Simulation summary

compound & symmetry & system & theory & remark & surface energy [J/m²] \\
\hline
(110)-oriented AgAl2Ti surface & P4mm & 4.2 Å slab & HSE06 & doubtful: it includes the strain energy of another functional's geometry & 1.30 \\
Ti4MoBi & C2/m & (010) surface, 3.4 Å film & r2SCAN & - & 1.88 \\
Ag3CuAl2 & P4mm & (110) surface, 6.4 Å film & HSEsol & doubtful: it includes the strain energy of another functional's geometry & 1.16 \\
(100)-oriented CoSiY surface & P4/nmm & 9.8 Å slab & BEEF-vdW & doubtful: it includes the strain energy of another functional's geometry & 1.66 \\
SrB2C2 & P4/mbm & (100) surface, 5.4 Å film & r2SCAN & - & 1.97 \\
(110)-oriented AlIrTaTc surface & F-43m & 13.1 Å slab & HSE12s & doubtful: it includes the strain energy of another functional's geometry & 3.24 \\
(11-20)-oriented CuSiY surface & P63/mmc & 10.2 Å slab & r2SCAN+D3(BJ)-ATM & - & 1.92 \\
ScCu2Al & Fm-3m & (110) surface, 4.3 Å film & MACE-MPA-0 (machine-learned potential) & - & 1.31 \\
(0001)-oriented Ag3Te surface & P63/mmc & 9.5 Å slab & HSE06 & doubtful: it includes the strain energy of another functional's geometry & 0.52 \\
SrAu3 & R-3m & (11-20) surface, 11.7 Å film & r2SCAN+SOC & doubtful: it includes the strain energy of another functional's geometry & 0.84 \\
(100)-oriented CoHfSi surface & I4/mmm & 7.4 Å slab & MACE-MPA-0 (machine-learned potential) & - & 2.32 \\
(001)-oriented Sr5Zn2 surface & C2/c & 8.1 Å slab & PET-OMat-S (machine-learned potential) & - & 0.35 \\
(010)-oriented Al3InP4 surface & Cm & 5.9 Å slab & HSE06 & - & 0.86 \\
(10-11)-oriented Be2MgN2 surface & P-3m1 & 11.4 Å slab & r2SCAN & - & 1.22 \\
CaPtSi & P21/c & (010) surface, 11.5 Å film & PBEsol & - & 1.19 \\
(110)-oriented O8SrV3 surface & C2/m & 4.7 Å slab & HISS & doubtful: it includes the strain energy of another functional's geometry & 0.43 \\
(11-20)-oriented Cl6LiRbSn surface & P312 & 9.7 Å slab & r2SCAN & - & 0.26 \\
(10-10)-oriented Cu3Pd surface & P63/mmc & 9.0 Å slab & WC & doubtful: it includes the strain energy of another functional's geometry & 1.69 \\
NbPdZn2 & P4/mmm & (110) surface, 4.1 Å film & HSE06 & doubtful: it includes the strain energy of another functional's geometry & 1.52 \\
Hf3PtCu2Zn3 & P-62m & (10-10) surface, 17.7 Å film & PET-MAD-S 1.6 (machine-learned potential) & - & 2.26 \\
Co5NiCu & R3m & (11-20) surface, 4.9 Å film & EAM (force field) & - & 2.16 \\
(100)-oriented BaCrO4Sr surface & P21/m & 11.1 Å slab & r2SCAN & - & 0.72 \\
(100)-oriented Ag3Au2Zn6 surface & C2/m & 12.5 Å slab & r2SCAN+SOC & doubtful: it includes the strain energy of another functional's geometry & 0.78 \\
(11-20)-oriented As2CrLa surface & R-3m & 8.0 Å slab & HSE06 & doubtful: it includes the strain energy of another functional's geometry & 1.10 \\